reaction MoOF4(g) + 3/16 chd(g) → Mo(s) + 1/8 CF4(g) + CF2O(g) + 3/2 HF(g), chd: 1,3-cyclohexadiene / ωB97M-V with measured sublimation enthalpies (remark: this method missed its lab check) / heat of reaction at 298 K (ΔH) 1.29 eV
reaction Pt(MeCp)(CH3)3(g) + 26 O3(g) → Pt(s) + 9 CO2(g) + 26 O2(g) + 8 H2O(g) / ωB97M-V with measured sublimation enthalpies (remark: this method missed its lab check) / heat of reaction at 298 K (ΔH) -107.04 eV